compound; symmetry; case; method; remark; result
amorphous SiO2 with 4.1 OH per nm²; -; "methoxo(methyl)bis(methylcyclopentadienyl)hafnium adsorbed on a full inhibitor layer of bis(dimethylamino)dimethylsilane (bound by SiMe2(NMe2)2 + H* → SiC4H12N* + C2H7N; 2.1 per nm²), 1.45 nm² cell"; r2SCAN+rVV10; "not checked against measurements; one patch of a glass that a learned potential made; the slab has a lower form"; molecular adsorption energy (negative if bound) -0.91 eV
pristine TiN(100); -; "C atom (bonded to 3 H and C; one of 2 alike) of intact adsorbed tricarbonyl(2,3-dimethylbutadiene)ruthenium, θ = 0.86 nm⁻²"; RPBE ΔSCF on r2SCAN+rVV10 geometries; "its lab check passed, but had no case like this; the hole is probably overscreened in this small cell; a charge-transfer final state, so the main line may lie higher"; core-level C 1s binding energy (from the Fermi level, calibrated to one measured line) 285.87 eV
an adlayer of atomic H on Co/Si-terminated CoSi2(110); -; 1.21 nm² cell; rev-vdW-DF2; lies above a mixture of thinner and denser layers in rev-vdW-DF2; "work function (2.5 per nm²) 5.04 eV; mean Bader charge per adsorbate (2.5 per nm²) -0.49 e"
amorphous Si3N4 with 4.3 NH2 and 4.3 NH per nm²; -; reaction N-H* + SiMe2(nBu)(NMe2) → N-SiMe2(nBu)* + HNMe2 (SiMe2(nBu)(NMe2) = butyl(dimethylamino)dimethylsilane), 2.33 nm² cell, gas at 10 Pa; transition-state theory on rev-vdW-DF2//r2SCAN+rVV10; "this method missed its lab check on sticking probabilities; its edge-sharing tetrahedra may be unusually reactive; one patch of a glass that a learned potential made; the slab has a lower form"; "Arrhenius activation energy of the reaction from the adsorbed state (250 °C) 1.30 eV; log10 of the rate constant of the reaction from the adsorbed state in s⁻¹ (250 °C) -1.2; log10 of the reverse rate constant in s⁻¹ (250 °C) -2.9; log10 of the reaction probability per collision (250 °C) -14.3"
(001) surface of SnF₄; -; reaction Sn* + F* + SiH4(g) → SnH* + SiH3F(g) at a top Sn atom (originally bonded to 6 F), 1.65 nm² slab cell; HSE06-D3(BJ)//r2SCAN+rVV10; "not checked against measurements; a state may be metastable"; reaction energy of the ligand's uptake -1.06 eV
the reaction BH3* → BH2* + H* on Mo(110) precovered with 10.7 F per nm²; -; 1.12 nm² cell; optB88-vdW//rev-vdW-DF2; "the same calculation in rev-vdW-DF2 missed its lab check on clean surfaces' barriers; the layer rearranges into a higher form than its reference, and a lower one may exist; the layer has a lower arrangement that the search missed"; "activation barrier from the adsorbed reactant 0.18 eV; reverse activation barrier from the separately adsorbed products 0.45 eV"
Al–Xe pair (neutral atoms, isolated); -; lowest state found, referenced to the free atoms; scalar-relativistic ωB97M-V; not checked against measurements; "interaction energy (0.25 Å apart) 7476.9 eV; interaction energy (0.3 Å apart) 4988.9 eV; interaction energy (0.35 Å apart) 3454.1 eV; interaction energy (0.4 Å apart) 2437.5 eV; interaction energy (0.45 Å apart) 1769.9 eV; interaction energy (0.5 Å apart) 1320.3 eV"
interstitial H in amorphous In-Ga-Zn oxide (In:Ga:Zn = 1:3:6); -; charge -1, with H bonded to Ga at 1.58 Å, Ga at 1.96 Å, and 2.42 Å from the nearest O; r²SCAN; "a learned potential made the glass; this method's wavenumbers just missed their lab check"; "highest harmonic wavenumber of H 1853 cm-1; Bader charge of H -0.46 e"
amorphous InGaZnO_x (In/Ga/Zn molar ratio 5/1/6); -; "In atom (neighbours O at 2.01, 2.06, 2.19, 2.20 and 2.40 Å; nearest metal In at 3.17 Å; 3.94 Å from the defect) at an O vacancy holding two H (charge +1; as one H on metal and a hydroxyl; the missing O was bonded to 2 In and 1 Ga; nearest metals Ga at 1.9 Å, In at 2.4 Å, In at 2.5 Å, Zn at 3.2 Å and Zn at 3.7 Å)"; LAK on r2SCAN geometries; "not checked against measurements; a learned potential made the glass; the isotropic part lacks core polarization; this form is never the stable one in HSE06"; "isotropic ¹¹⁵In hyperfine coupling 65.6 MHz; principal ¹¹⁵In hyperfine value (smallest in size) 63.6 MHz; principal ¹¹⁵In hyperfine value (middle in size) 64.2 MHz; principal ¹¹⁵In hyperfine value (largest in size) 69.1 MHz"
cubic Y₂O₃; Ia3̄; Oᵢ defect, charge +1, spin 1/2, about C1 symmetry, nucleus: O with 1 O at 1.32 Å and 3 Y at 2.29 to 2.97 Å, part of the defect and with the most spin; r2SCAN on HSE06 geometries; in a test radical the isotropic part was over 25% off the all-electron value; "isotropic ¹⁷O hyperfine coupling a -66.1 MHz; axial ¹⁷O hyperfine coupling b (A∥ = a + 2b) -85.6 MHz"
Al_Ga + F near the interface of amorphous Al₂O₃ on amorphous InGaZnO₄; -; 6.3 Å from interface 1 on the amorphous InGaZnO₄ side; HSE; "one site in one model; not checked against measurements"; "binding energy (positive if bound) relative to interstitial F 6.3 Å into the amorphous InGaZnO4 (Fermi level at the VBM of amorphous InGaZnO4) -2.37 eV; binding energy (positive if bound) relative to interstitial F 6.3 Å into the amorphous InGaZnO4 (Fermi level at mid-gap of amorphous InGaZnO4) -0.49 eV"
gas-phase dissociative ionization e⁻ + InH(NEtMe) → In(NEtMe)⁺ + H + 2 e⁻; -; -; ωB97M-V//ωB97X-D3(BJ); not checked against measurements; thermochemical threshold energy at 0 K 7.90 eV